Within hybrid DFT (HSE06), AuK₂F [R3̄m, No. 166] is found to have a calculated band gap of 1.94 eV.
In₃Hg₃As₂PSe₃ [Cm, No. 8] was studied in HSEsol, where its calculated band gap equals 0.34 eV.
ordered RbMgAs₀.₅Sb₀.₅ [P4mm, No. 99] was studied in DFT (r2SCAN), where its calculated band gap equals 1.46 eV.
PtMo [P6̄m2, No. 187] was studied in DFT (r2SCAN), where its calculated band gap equals 0.00 eV.
ordered Mg₀.₅Cd₀.₅Te [Pmn2₁, No. 31] was studied in PBEsol+D3(BJ), where its calculated band gap equals 1.31 eV.
Within hybrid DFT (HSE06), ordered In₀.₅Ga₀.₅As₀.₂₅Sb₀.₇₅ [P4̄m2, No. 115] is found to have a calculated band gap of 0.26 eV.
Within hybrid DFT (HSE06), hexagonal FeInO₃ (at 3 GPa) (remark: not the ground state) is found to have a calculated band gap of 1.96 eV.
InZnGe₃ [Cm, No. 8] was studied in OFR2, where its calculated band gap equals 0.00 eV.